We ran r²SCAN+D4 on Y2SiCl2 (space group R-3m) and found that its net magnetic moment μ is 0.0 μ_B/atom.
We ran r²SCAN, with independent particles on Er5Ir2O12 (space group C2/m) and found that its imaginary part of the film's refractive index at 365 nm is 0.33 and its film n at 365 nm is 2.14.